Within GW (G0W0 from PBEsol), ordered Mg0.2Hg0.4Zn0.4Se [I-4m2] is found to have a computed smallest direct gap of 1.138 eV.
HfO4Sn [P4/nmm] was studied in DFT (PBEsol), where its computed smallest direct gap equals 1.256 eV.
yttrium oxybromide (YOBr) [P4/nmm] (lattice fixed to that of SbOBr) was studied in HSE06+D3, where its computed smallest direct gap equals 5.909 eV and its hole mass (harmonic mean over directions) equals 0.788 m_e.
Within mBEEF, C6H28N6S6Sn2 [P-1] is found to have a computed smallest direct gap of 3.235 eV.
Br3Li3MoO3 [R3] was studied in DFT (LDA), where its computed smallest direct gap equals 2.069 eV.
Within r²SCAN0, AsCl6InPb [P312] is found to have a computed smallest direct gap of 3.715 eV.
Within MS2, Cd2K2PbTe4 [C2/m] (uniaxially strained by +2% along [100]) is found to have a computed smallest direct gap of 1.361 eV.
C4H4I2ZnN2 [Imma] (under 1.5 GPa pressure) was studied in HSE06+D3(BJ), where its computed smallest direct gap equals 2.559 eV and its hole mass (harmonic mean over directions) equals 0.557 m_e.
BrF2Na [R-3m] (-3.6% isotropic strain within the (0001) plane) was studied in hybrid DFT (HSE06), where its computed smallest direct gap equals 2.966 eV, its median energy of the optical transitions equals 11.06 eV, its energy relative to the unstrained cell equals 7.781 meV/atom and its mean in-plane stress, positive in tension equals -1.796 GPa.
As2Ga2InP [P3m1] was studied in hybrid DFT (HSE06), where its computed smallest direct gap equals 0.982 eV.
Within DD-RSH-CAM, C2H6N4Se2 [P21/c] (under 3 GPa pressure) is found to have a computed smallest direct gap of 2.661 eV.
Within HSE06+D3(BJ), C10H4Cl5NO2S [P-1] (-3% uniaxial strain along [001], other dimensions held) is found to have a computed smallest direct gap of 3.290 eV, an energy relative to the unstrained cell of 0.772 meV/atom and a uniaxial stress, positive in tension of -0.577 GPa.